Calculations on Ba4CoI2O12 [R-3m, No. 166] with r²SCAN yield an O 2p PDOS per atom integrated over occupied states of 5.1 and a centroid of the occupied O 2p PDOS (E_VBM = 0) of -2.87 eV.

With r²SCAN, we obtain for MgRhRuTi [F-43m, No. 216] a Ti 3d PDOS per atom integrated over occupied states of 2.7, a normalized first moment of the occupied Ti 3d projected density of states about EF of -2.18 eV, a Ru 4d PDOS per atom integrated over occupied states of 7.7, a normalized first moment of the occupied Ru 4d projected density of states about EF of -1.87 eV, a Rh 4d PDOS per atom integrated over occupied states of 8.5 and a normalized first moment of the occupied Rh 4d projected density of states about EF of -2.61 eV.

With r²SCAN, we obtain for La2Co2O3Se2 [I4/mmm] a La 5d PDOS per atom integrated over occupied states of 1.2, a centroid of the occupied La 5d PDOS (E_VBM = 0) of -3.56 eV, a La 4f PDOS per atom integrated over occupied states of 0.2, a centroid of the occupied La 4f PDOS (E_VBM = 0) of -2.66 eV, a Co 3d PDOS per atom integrated over occupied states of 7.4 and a centroid of the occupied Co 3d PDOS (E_VBM = 0) of -2.55 eV.

Calculations on Co2GaTm6 [Immm, No. 71] with r²SCAN yield a Ga 4p PDOS per atom integrated over occupied states of 2.6 and a normalized first moment of the occupied Ga 4p projected density of states about EF of -1.83 eV.

With r²SCAN, we obtain for CaO12S3Ti [R3c, No. 161] a Ti 3d PDOS per atom integrated over occupied states of 1.9, a centroid of the occupied Ti 3d PDOS (E_VBM = 0) of -4.04 eV, a S 3p PDOS per atom integrated over occupied states of 1.2, a centroid of the occupied S 3p PDOS (E_VBM = 0) of -6.10 eV, an O 2p PDOS per atom integrated over occupied states of 4.9 and a centroid of the occupied O 2p PDOS (E_VBM = 0) of -2.88 eV.

Calculations on BiFe2GaO6 [C2/c, No. 15] with r2SCAN+U yield a Bi 6s PDOS per atom integrated over occupied states of 1.8, a centroid of the occupied Bi 6s PDOS (E_VBM = 0) of -8.62 eV, a Bi 6p PDOS per atom integrated over occupied states of 1.2, a centroid of the occupied Bi 6p PDOS (E_VBM = 0) of -3.85 eV, a Fe 3d PDOS per atom integrated over occupied states of 5.7 and a centroid of the occupied Fe 3d PDOS (E_VBM = 0) of -5.35 eV.

Calculations on AuBr6Cs2Mn [I4/mmm, No. 139] with r2SCAN+U+rVV10 yield a Cs 5p PDOS per atom integrated over occupied states of 6.0, a centroid of the occupied Cs 5p PDOS (E_VBM = 0) of -7.33 eV, a Mn 3d PDOS per atom integrated over occupied states of 5.2, a centroid of the occupied Mn 3d PDOS (E_VBM = 0) of -3.87 eV, an Au 5d PDOS per atom integrated over occupied states of 9.5 and a centroid of the occupied Au 5d PDOS (E_VBM = 0) of -3.20 eV.

With r²SCAN, we obtain for AuBe2Pt3 [P4/mmm, No. 123] a Pt 5d PDOS per atom integrated over occupied states of 9.0, a normalized first moment of the occupied Pt 5d projected density of states about EF of -3.70 eV, an Au 5d PDOS per atom integrated over occupied states of 9.7 and a normalized first moment of the occupied Au 5d projected density of states about EF of -4.20 eV.

Calculations on AlAu3Gd3Mg2 [Amm2, No. 38] with r²SCAN yield a Gd 5d PDOS per atom integrated over occupied states of 2.3, a normalized first moment of the occupied Gd 5d projected density of states about EF of -2.24 eV, a Gd 4f PDOS per atom integrated over occupied states of 7.0, a normalized first moment of the occupied Gd 4f projected density of states about EF of -5.63 eV, an Au 5d PDOS per atom integrated over occupied states of 9.6 and a normalized first moment of the occupied Au 5d projected density of states about EF of -5.23 eV.

With r2SCAN+rVV10, we obtain for BrIOTl4 [P2_1/m, No. 11] a Tl 6s PDOS per atom integrated over occupied states of 1.8, a centroid of the occupied Tl 6s PDOS (E_VBM = 0) of -3.69 eV, a Tl 6p PDOS per atom integrated over occupied states of 0.9, a centroid of the occupied Tl 6p PDOS (E_VBM = 0) of -2.50 eV, an O 2p PDOS per atom integrated over occupied states of 4.9 and a centroid of the occupied O 2p PDOS (E_VBM = 0) of -1.76 eV.

With r²SCAN, we obtain for Sr2PtCu3Ge4 [P-4m2] a Ge 4p PDOS per atom integrated over occupied states of 3.3 and a normalized first moment of the occupied Ge 4p projected density of states about EF of -3.03 eV.

With r²SCAN, we obtain for ErInRh [P-62m, No. 189] an Er 5d PDOS per atom integrated over occupied states of 2.0, a normalized first moment of the occupied Er 5d projected density of states about EF of -2.44 eV, a Rh 4d PDOS per atom integrated over occupied states of 8.5, a normalized first moment of the occupied Rh 4d projected density of states about EF of -2.29 eV, an In 5s PDOS per atom integrated over occupied states of 1.1 and a normalized first moment of the occupied In 5s projected density of states about EF of -6.07 eV.

Calculations on La5As4Br [I4/m] with r2SCAN+rVV10 yield a La 5d PDOS per atom integrated over occupied states of 2.0, a normalized first moment of the occupied La 5d projected density of states about EF of -2.88 eV, a La 4f PDOS per atom integrated over occupied states of 0.2, a normalized first moment of the occupied La 4f projected density of states about EF of -2.11 eV, an As 4s PDOS per atom integrated over occupied states of 1.5 and a normalized first moment of the occupied As 4s projected density of states about EF of -10.50 eV.

With r²SCAN, we obtain for monoclinic FeGeU [P2_1/m, No. 11] a U 6d PDOS per atom integrated over occupied states of 3.0, a normalized first moment of the occupied U 6d projected density of states about EF of -3.01 eV, a U 5f PDOS per atom integrated over occupied states of 2.9, a normalized first moment of the occupied U 5f projected density of states about EF of -1.06 eV, a Fe 3d PDOS per atom integrated over occupied states of 6.8 and a normalized first moment of the occupied Fe 3d projected density of states about EF of -2.38 eV.

Calculations on AlBi2BrSe4 [C2/m, No. 12] with r2SCAN+rVV10 yield a Bi 6s PDOS per atom integrated over occupied states of 1.9, a centroid of the occupied Bi 6s PDOS (E_VBM = 0) of -10.15 eV, a Bi 6p PDOS per atom integrated over occupied states of 2.3, an Al 3p PDOS per atom integrated over occupied states of 1.8, a Se 4p PDOS per atom integrated over occupied states of 4.5 and a centroid of the occupied Se 4p PDOS (E_VBM = 0) of -2.32 eV.

With r2SCAN+rVV10, we obtain for NH4HCO3 [Pccn] a C 2p PDOS per atom integrated over occupied states of 1.4, a centroid of the occupied C 2p PDOS (E_VBM = 0) of -5.61 eV, a H 1s PDOS per atom integrated over occupied states of 0.5, a centroid of the occupied H 1s PDOS (E_VBM = 0) of -7.07 eV, an O 2p PDOS per atom integrated over occupied states of 4.8 and a centroid of the occupied O 2p PDOS (E_VBM = 0) of -2.98 eV.

With r²SCAN, we obtain for Cu3NiSe4 [P-43m] a Cu 3d PDOS per atom integrated over occupied states of 9.6, a normalized first moment of the occupied Cu 3d projected density of states about EF of -2.56 eV, a Ni 3d PDOS per atom integrated over occupied states of 8.6, a normalized first moment of the occupied Ni 3d projected density of states about EF of -2.29 eV, a Se 4p PDOS per atom integrated over occupied states of 4.7 and a normalized first moment of the occupied Se 4p projected density of states about EF of -3.38 eV.

Calculations on Ru5ScSi2Zr2 [P4/mbm, No. 127] with r²SCAN yield a Si 3p PDOS per atom integrated over occupied states of 2.6 and a normalized first moment of the occupied Si 3p projected density of states about EF of -4.34 eV.

With r²SCAN, we obtain for BaAg6As2 [P4/mmm] an As 4p PDOS per atom integrated over occupied states of 4.3 and a normalized first moment of the occupied As 4p projected density of states about EF of -2.71 eV.

With r²SCAN, we obtain for HfRu6Ti5 [Immm, No. 71] a Hf 5d PDOS per atom integrated over occupied states of 3.0, a normalized first moment of the occupied Hf 5d projected density of states about EF of -3.24 eV, a Ti 3d PDOS per atom integrated over occupied states of 2.7, a normalized first moment of the occupied Ti 3d projected density of states about EF of -2.75 eV, a Ru 4d PDOS per atom integrated over occupied states of 7.4 and a normalized first moment of the occupied Ru 4d projected density of states about EF of -3.04 eV.

With r²SCAN, we obtain for Cu2Ni4P6Sr3 [Immm, No. 71] a Ni 3d PDOS per atom integrated over occupied states of 8.9, a normalized first moment of the occupied Ni 3d projected density of states about EF of -2.28 eV, a Cu 3d PDOS per atom integrated over occupied states of 9.7, a normalized first moment of the occupied Cu 3d projected density of states about EF of -3.76 eV, a P 3p PDOS per atom integrated over occupied states of 4.1 and a normalized first moment of the occupied P 3p projected density of states about EF of -4.03 eV.

With r²SCAN, we obtain for Ge3LaPt2 [I4/mmm, No. 139] a La 5d PDOS per atom integrated over occupied states of 2.2, a normalized first moment of the occupied La 5d projected density of states about EF of -2.79 eV, a La 4f PDOS per atom integrated over occupied states of 0.2, a normalized first moment of the occupied La 4f projected density of states about EF of -2.16 eV, a Pt 5d PDOS per atom integrated over occupied states of 8.9 and a normalized first moment of the occupied Pt 5d projected density of states about EF of -3.91 eV.

Calculations on Ba8RhPd2Ag [P2/m] with r²SCAN yield a Ba 5p PDOS per atom integrated over occupied states of 6.0, a normalized first moment of the occupied Ba 5p projected density of states about EF of -14.22 eV, a Rh 4d PDOS per atom integrated over occupied states of 9.1, a normalized first moment of the occupied Rh 4d projected density of states about EF of -1.70 eV, a Pd 4d PDOS per atom integrated over occupied states of 9.7 and a normalized first moment of the occupied Pd 4d projected density of states about EF of -2.80 eV.

With r2SCAN+U, we obtain for CoO24P6V3 [P1, No. 1] a Co 3d PDOS per atom integrated over occupied states of 6.7, a centroid of the occupied Co 3d PDOS (E_VBM = 0) of -4.70 eV, a V 3d PDOS per atom integrated over occupied states of 2.8, a centroid of the occupied V 3d PDOS (E_VBM = 0) of -4.41 eV, a P 3p PDOS per atom integrated over occupied states of 1.0 and a centroid of the occupied P 3p PDOS (E_VBM = 0) of -5.24 eV.